chalcopyrite AuInTe2 by r²SCAN+rVV10 → bulk elastic modulus 52 GPa
Fe1 N2 Ti1 [R-3m, #166], no spin by DFT-r2SCAN → bulk elastic modulus 313 GPa
Ge2 Ru2 Sc1 [I4/mmm, #139] by DFT-r2SCAN → bulk elastic modulus 156 GPa
Fe2 O8 Zn5 [R3m, #160] by r²SCAN+U → bulk elastic modulus 165 GPa
In1 N4 Y3 [Cmmm, #65] by DFT-r2SCAN → bulk elastic modulus 169 GPa
C3 Ga1 Nb4 [P6_3/mmc, #194] by DFT-r2SCAN → bulk elastic modulus 231 GPa
As1 Cs3 F9 In1 Mn3 [I-42m, #121] by DFT-r2SCAN → bulk elastic modulus 65 GPa
Cd1 Se2 Te1 Zn2 [Cmc2_1, #36] by r²SCAN+rVV10 → bulk elastic modulus 58 GPa
Co1 Nb1 Pd7 [Imm2, #44] by DFT-r2SCAN → bulk elastic modulus 191 GPa
BeB10C4 [C2] by DFT-r2SCAN → bulk elastic modulus 228 GPa
manganese (Mn) [P4_132, #213] by DFT-r2SCAN → bulk elastic modulus 69 GPa [expt.: Mn (cubic, I-43m): bulk modulus = 125 GPa (293 K, adiabatic)]
calcium scandate (CaSc2O4) [Fd-3m, #227] by DFT-r2SCAN → bulk elastic modulus 145 GPa
Co1 Mn6 Nb4 Si1 [P-3m1, #164] by DFT-PBEsol → bulk elastic modulus 261 GPa
Al1 Ga1 K2 S4 [I-4, #82] by DFT-r2SCAN → bulk elastic modulus 35 GPa
Bi1 Br2 Cs1 [P4/mmm, #123] by DFT-r2SCAN → bulk elastic modulus 24 GPa
IrO2 [P42/mnm] by DFT-r2SCAN → bulk elastic modulus 299 GPa
Mg2SiO4 [Pbam] by DFT-r2SCAN → bulk elastic modulus 190 GPa [expt.: Mg2SiO4 (Pnma): bulk modulus = 127.3 GPa (300 K, isothermal, isotropic average)]
Cu1 Ge3 Ni3 Si1 [Pm, #6] by r²SCAN+rVV10 → bulk elastic modulus 140 GPa
Al4 As8 Cd2 Ge1 Sn1 [P-42m, #111] by r²SCAN+rVV10 → bulk elastic modulus 69 GPa
N3 Pa1 V1 [Pnma, #62] by DFT-r2SCAN → bulk elastic modulus 244 GPa
Mn2IrCuSb2 [I-42d] by DFT-r2SCAN → bulk elastic modulus 109 GPa
Fe4 Ga2 O9 [P-3c1, #165] by DFT-r2SCAN → bulk elastic modulus 219 GPa
Cu2 Ni1 O8 V2 [C2/m, #12] by r²SCAN+U → bulk elastic modulus 106 GPa
S3 Sn1 [P2_1/m, #11] by r²SCAN+rVV10 → bulk elastic modulus 17 GPa
Ag1 Al3 As2 Se2 [P-4m2, #115] by DFT-r2SCAN → bulk elastic modulus 66 GPa
C5 Pd1 Ta6 [P6_3/mmc, #194] by DFT-r2SCAN → bulk elastic modulus 295 GPa
BeB9O13(OH)3 [P1] by DFT-r2SCAN → bulk elastic modulus 145 GPa
Ni2MoO4 [Fd-3m] by r²SCAN+U → bulk elastic modulus 190 GPa
ScVRh2 [Fm-3m] by DFT-r2SCAN → bulk elastic modulus 169 GPa
H3 Li1 Mg1 [R3c, #161] by DFT-r2SCAN → bulk elastic modulus 41 GPa
B3 Co10 Fe1 [Fm-3m, #225] by DFT-r2SCAN → bulk elastic modulus 224 GPa
Cr2 O6 W1 [P321, #150] by r²SCAN+U → bulk elastic modulus 209 GPa